Computed values

A (0001)-oriented surface of lithium niobium telluride (LiNbTe$_2$) (space group P6$_3$/mmc) was studied in r²SCAN, where its surface energy equals 0.39 J/m2.